[PBEsol] Ti5Sn2 (C2/m), neutral Sn vacancy, 28-atom cell: DOS near EF (about ±0.4 eV) = 1.206 states/eV per atom
[optPBE-vdW] Hf2ZrTi3N6 (P3m1), tantalum-for-hafnium substitution (site 2 of 2), on 1 of 8 sublattice sites (remark: doubtful: the average over energy may be far from the value at the Fermi level itself, and can even change the other way): DOS near EF (about ±0.4 eV) = 0.342 states/eV per atom
[MACE-MPA-0 (machine-learned potential)] V2S3 (R-3c), (10-11) surface, 9.3 Å film: specific surface energy = 0.72 J/m2
[HSE06] Sr2RuAgO6 (R3), cesium-for-strontium substitution (6-fold site), on 1 of 8 sublattice sites: theoretical width of the largest electronic gap close to EF = 0.371 eV, theoretical electronic gap between occupied and empty levels = 0.371 eV, total magnetization of the cell = 3 μB, maximum site-projected spin moment = 1.786 μB